compound	space group	case	experiment	functional	result
BiCl₃	#176	-	BiCl3 (Pna21): cohesive energy = 951.2 kJ/mol (298.15 K, enthalpy of atomisation at 298 K); BiCl3 (phase not stated): density = 4.75 g/cm³ (298 K)	r²SCAN	density ρ 4.90 g/cm3; energy above the lowest-energy combination of other phases 27 meV per atom; cohesion energy 2.67 eV/atom
Rb₇Ba₂Ni	#12	-	-	r²SCAN	ΔHf 0.04 eV/atom
CrCO₃	#15	-	-	r2SCAN+U	magnetic moment per atom 0.00 μ_B/atom
TiAsS	Immm	-	-	r2SCAN+rVV10	average volume per atom 16.6 Å³/atom
H2SeO4	P212121	-	-	r2SCAN+D4	magnetic moment per atom 0.00 μ_B/atom
NaSr2NI2	P-3m1	-	-	r²SCAN	average volume per atom 28.6 Å³/atom
Ti₂MnRh	#123	without spin polarization	-	r²SCAN	average volume per atom 13.8 Å³/atom
Ag₂CdO₄	#57	-	-	r²SCAN	theoretical band-gap energy 0.52 eV
SnHPO₄	#14	-	-	r2SCAN+rVV10	ΔHf -1.91 eV/atom
TaMnSi	#189	-	-	r²SCAN	ΔHf -0.56 eV/atom
spinel Co₂TiO₄	#227	-	-	HSE06	average volume per atom 10.7 Å³/atom
NiScSe	#62	without spin polarization	-	r²SCAN	theoretical band-gap energy 0.00 eV